First-principles data

Ba3CaZn2 (P4/mmm, #123) by DFT (r2SCAN) -> states at Fermi level 0.81 per eV per atom, unenhanced Sommerfeld coefficient 11.52 mJ/(mol K²)